Calculated properties

formula  system  functional  remark  adiabatic ionization potential [eV]  VEA [eV]
gaseous Rh(NO)  name: nitrosylrhodium  B2GP-PLYP-D3(BJ)//ωB97X-D3(BJ)  not checked against measurements  8.29  0.80